r2SCAN predicts that zinc blende CdSe (ε$_{biax}$ = -3% in the (110) plane) has an E$_{strained}$ − E$_{unstrained}$ of 12.08 meV/atom and a mean biaxial stress (tension positive) of -2.196 GPa.
PBEsol gives SrCaAuAs (No. 216) a min. optical phonon freq. at Γ (imag. as negative) of 64.37 cm-1.
HSE06+D3(BJ) predicts that SnZr$_2$S$_3$Se$_3$ (No. 156) has a min. optical phonon freq. at Γ (imag. as negative) of 25.86 cm-1.
SevenNet-l3i5 (machine-learned potential) gives GaB4As3PSb (P1) (-1.6% uniaxial strain along [100]) an E$_{strained}$ − E$_{unstrained}$ of 1.416 meV/atom and a tension-positive uniaxial stress of -1.819 GPa.
optB86b-vdW gives ZnAsS$_3$ (No. 12) (at the lattice parameters of ZnPS$_3$) a calculated VBM–CBM gap of 1.51 eV.
PBEsol+D3(BJ) gives GaAl3PSb3 (Cm) (remark: doubtful: it includes the strain energy of another functional's geometry) a formation enthalpy of -0.11 eV atom⁻¹.
GFN1-xTB (tight binding) gives Ga$_5$N$_4$P (No. 44) a min. optical phonon freq. at Γ (imag. as negative) of 73.93 cm-1.
r2SCAN gives Hg7S3Te4 (Imm2) a volume per atom of 31.1 Å^3/atom.